crystal  case  functional  remark  Hirshfeld atomic spin moment, Cs [μB]  total spin moment M<sub>tot</sub> [μB]
Cs adatom on free-standing O-doped 1H-MoSe<sub>2</sub> monolayer (one upper-face Se replaced by O)  where it lands from above  r2SCAN+rVV10  the spin state depends on the k-mesh  0.00  1